{"compound": "Bi4Sb2Se3Te6", "space_group": "Cm", "system": "sheet, 2 layers", "method": "PBE+D3(BJ)", "energy of cleavage [J/m²]": 0.43}